Computed values

derived from the RPA on the spins' coupling (on r²SCAN+U's orbitals) run on Rb3MnO3 in P21/c finished: absolute difference in energy between parallel spins and the best other order by the RPA = 38 meV per magnetic atom
derived from the RPA on the spins' coupling (on r²SCAN+U's orbitals) run on tetragonal CoK2CsO2 in I4/mmm, tetragonal (remark: too small to rank the orders) finished: absolute difference in energy between parallel spins and the best other order by the RPA = 2.9 meV per magnetic atom